high-temperature yttrium orthoborate (space group C2/c, no. 15), (301̄) surface / r2SCAN meta-GGA / IP 6.5 eV
tetragonal thallium indium telluride (space group I4/mcm, no. 140), (110) surface / r2SCAN meta-GGA / IP 4.7 eV
rhombohedral Cs₂TiW₃O₁₂ (space group R3m, no. 160), (112̄0) surface / r2SCAN meta-GGA / IP 7.6 eV
tapiolite-(Mn) (manganese(II) tantalate), (110) surface / r2SCAN meta-GGA / IP 5.9 eV
tetragonal K₂ZnSi₄ (space group P4̄m2, no. 115), (100) surface / r2SCAN meta-GGA / IP 2.8 eV
orthorhombic CaCdBe(SO₄)F₄ (space group Amm2, no. 38), (010) surface / r2SCAN meta-GGA / IP 8.2 eV
CaGeO3 perovskite (space group Pnma), (012) surface / r2SCAN meta-GGA / IP 6.8 eV
monoclinic Ta₁₂MoO₃₃ (space group C2, no. 5), (101̄) surface / r2SCAN meta-GGA / IP 5.6 eV
monoclinic Ag₂Cd₂P₃S₉ (space group C2, no. 5), (001) surface / r2SCAN meta-GGA / IP 6.3 eV
orthorhombic Cs₃NaCd₄Te₆ (space group F222, no. 22), (001) surface / r²SCAN+rVV10 / IP 3.2 eV
wurtzite-derived Mg2SbN3 (space group Cmc21), (100) surface / r2SCAN meta-GGA / IP 5.1 eV
Ti3B8O6N8 (space group P21), (001) surface / r2SCAN meta-GGA / IP 6.1 eV
tetragonal ordered BeTe₀.₅Se₀.₅ (space group I4̄2d, no. 122), (102) surface / r²SCAN+rVV10 / IP 5.8 eV
cubic RhAsSe (space group P2₁3, no. 198), (100) surface / r2SCAN meta-GGA / IP 5.1 eV
tetragonal LiAc₂AgO₄ (space group P4/mmm, no. 123), (110) surface / r2SCAN meta-GGA / IP 4.9 eV
rhombohedral ordered BaTe₀.₅S₀.₅ (space group R3̄m, no. 166), (101̄4) surface / r²SCAN+rVV10 / IP 4.2 eV
orthorhombic dirhodium trisulfide (Rh₂S₃) (space group Pbcn, no. 60), (100) surface / r²SCAN+rVV10 / IP 5.3 eV
monoclinic PtGe₂O₆ (space group P2₁/c, no. 14), (111̄) surface / r2SCAN meta-GGA / IP 7.4 eV
trigonal Zn₈Ga₂O₁₁ (space group P3̄m1, no. 164), (0001) surface / r2SCAN meta-GGA / IP 5.0 eV
Cs2ZnSi4 (space group Fddd), (001) surface / r2SCAN meta-GGA / IP 3.3 eV
trigonal ordered CdTe₀.₅S₀.₅ (space group P3m1, no. 156), (112̄0) surface / r²SCAN+rVV10 / IP 5.5 eV
Mg3GeTe (space group R-3m), (0001) surface / r²SCAN+rVV10 / IP 5.1 eV
rhombohedral NiHfO₃ (space group R3̄, no. 148), (0001) surface / r²SCAN+U / IP 5.9 eV
trigonal PbGe₂O₆ (space group P3̄1m, no. 162), (101̄1) surface / r2SCAN meta-GGA / IP 7.6 eV